Computed values

- pyrochlore Sc2Si2O7 (space group Fd-3m), Al on Si's site: r2SCAN, against HSE06's band edges acceptor energy level E_A measured from the top of the valence band 0.80 eV, energy separation between the deepest defect level and the nearest band edge 0.80 eV, defect-related photoluminescence (PL) peak energy 3.69 eV, classical capture barrier 2.86 eV
- Bi3FO14Se5 (space group P21), Sb at the Se position (SbSe): r2SCAN, against HSE06's band edges acceptor energy level E_A measured from the top of the valence band 1.83 eV, energy separation between the deepest defect level and the nearest band edge 1.83 eV
- Hg2CdTe3 (space group Cc), interstitial F: a hydrogen-like model (on r2SCAN+rVV10's band mass) (remark: a hydrogen-like estimate) acceptor energy level E_A measured from the top of the valence band 0.02 eV, energy separation between the deepest defect level and the nearest band edge 0.02 eV
- Ag2CdSiSe3S (space group Cm), Sc on Si's site: a hydrogen-like model (on r2SCAN+rVV10's band mass) (remark: a hydrogen-like estimate) acceptor energy level E_A measured from the top of the valence band 0.11 eV, energy separation between the deepest defect level and the nearest band edge 0.11 eV
- AsCd2Ge2P3 (space group C2), Ge antisite on the As site (GeAs): r2SCAN, against HSE06's band edges acceptor energy level E_A measured from the top of the valence band 0.48 eV, energy separation between the deepest defect level and the nearest band edge 0.48 eV
- high-temperature germanium disulfide, Al at the Ge position (AlGe): r2SCAN+rVV10, against HSE06's band edges acceptor energy level E_A measured from the top of the valence band 0.94 eV, energy separation between the deepest defect level and the nearest band edge 0.94 eV, defect-related photoluminescence (PL) peak energy 2.15 eV, classical capture barrier 3.03 eV
- Be3Se4Zn (space group P-43m), P at the Se position (PSe): r2SCAN, against HSE06's band edges acceptor energy level E_A measured from the top of the valence band 0.99 eV, energy separation between the deepest defect level and the nearest band edge 0.99 eV
- Ca3Mg2Cu2P4 (space group P-3m1), interstitial S: r2SCAN, against HSE06's band edges acceptor energy level E_A measured from the top of the valence band 0.72 eV, energy separation between the deepest defect level and the nearest band edge 0.25 eV
- AlGa7P8 (space group F-43m), Fe at the Al position (FeAl): r2SCAN, against HSE06's band edges acceptor energy level E_A measured from the top of the valence band 1.02 eV, energy separation between the deepest defect level and the nearest band edge 1.02 eV
- BiLa3O6 (space group R-3), interstitial Co (Co_i): r2SCAN, against HSE06's band edges acceptor energy level E_A measured from the top of the valence band 2.26 eV, energy separation between the deepest defect level and the nearest band edge 1.68 eV
- Al4C2SeS (space group I-4), As on Se's site: r2SCAN, against HSE06's band edges acceptor energy level E_A measured from the top of the valence band 0.89 eV, energy separation between the deepest defect level and the nearest band edge 0.89 eV, defect-related photoluminescence (PL) peak energy 1.14 eV, classical capture barrier 1.24 eV
- Cd2Mg2Se3Te (space group C2), Ag at the Cd position (AgCd): r2SCAN+rVV10, against HSE06's band edges acceptor energy level E_A measured from the top of the valence band 1.03 eV, energy separation between the deepest defect level and the nearest band edge 1.03 eV, defect-related photoluminescence (PL) peak energy 1.11 eV, classical capture barrier 1.30 eV
- SnGe3O8 (space group Immm), Ga on Ge's site: r2SCAN, against HSE06's band edges acceptor energy level E_A measured from the top of the valence band 0.84 eV, energy separation between the deepest defect level and the nearest band edge 0.84 eV
- Cd3MgTe4 (space group Amm2), Ag at the Mg position (AgMg): r2SCAN+rVV10, against HSE06's band edges (remark: with a trapped carrier that spread in a larger cell) acceptor energy level E_A measured from the top of the valence band 0.27 eV, energy separation between the deepest defect level and the nearest band edge 0.27 eV
- BeGeAsP (space group Cc), Ga on As's site: r2SCAN, against HSE06's band edges acceptor energy level E_A measured from the top of the valence band 0.92 eV, energy separation between the deepest defect level and the nearest band edge 0.47 eV
- 8-MnP4 (space group C2/c), Mo on Mn's site: r2SCAN, against HSE06's band edges acceptor energy level E_A measured from the top of the valence band 0.25 eV, energy separation between the deepest defect level and the nearest band edge 0.25 eV, defect-related photoluminescence (PL) peak energy 1.33 eV, classical capture barrier 6.50 eV
- CdSeTe4Zn4 (space group Imm2), Si at the Se position (SiSe): r2SCAN+rVV10, against HSE06's band edges acceptor energy level E_A measured from the top of the valence band 0.64 eV, energy separation between the deepest defect level and the nearest band edge 0.73 eV
- indium monosulfide (space group Pnnm), Mg at the In position (MgIn): r2SCAN, against HSE06's band edges acceptor energy level E_A measured from the top of the valence band 0.72 eV, energy separation between the deepest defect level and the nearest band edge 0.72 eV, defect-related photoluminescence (PL) peak energy 0.86 eV, classical capture barrier 0.30 eV
- Al2CO (space group R-3m), interstitial F: a hydrogen-like model (on r2SCAN's band mass) (remark: a hydrogen-like estimate) acceptor energy level E_A measured from the top of the valence band 0.07 eV, energy separation between the deepest defect level and the nearest band edge 0.07 eV
- BiGa2S4 (space group P4/nnc), Cr on Bi's site: r2SCAN, against HSE06's band edges acceptor energy level E_A measured from the top of the valence band 2.16 eV, energy separation between the deepest defect level and the nearest band edge 1.14 eV
- zinc-blende InAs (space group F-43m), Na on In's site: r2SCAN+rVV10, against HSE06's band edges acceptor energy level E_A measured from the top of the valence band 0.11 eV, energy separation between the deepest defect level and the nearest band edge 0.11 eV
- LaMo2O9Sb (space group C2/c), K at the La position (KLa): r2SCAN, against HSE06's band edges acceptor energy level E_A measured from the top of the valence band 1.44 eV, energy separation between the deepest defect level and the nearest band edge 1.48 eV
- Mo3Se8W (space group P-6m2), P at the Se position (PSe): r2SCAN+rVV10, against HSE06's band edges acceptor energy level E_A measured from the top of the valence band 0.04 eV, energy separation between the deepest defect level and the nearest band edge 0.04 eV
- Cd4BeTe5 (space group I-4), Cu on Cd's site: r2SCAN+rVV10, against HSE06's band edges acceptor energy level E_A measured from the top of the valence band 0.60 eV, energy separation between the deepest defect level and the nearest band edge 0.60 eV